1. monoclinic HfO₂(001) hydroxylated to 7.6 bridged OH groups/nm², Hf atom (bonded to 4 Cl, and to 3 O of the surface) of intact adsorbed HfCl4, coverage 0.95 per nm²: PBEsol ΔSCF on r2SCAN+rVV10 geometries (remark: its lab check passed, but had no case like this; partly dissociated, with a bond stretched by over 18%; less sure for a transition metal in a compound) Hf 4f7/2 core-level shift with respect to the substrate line 0.53 eV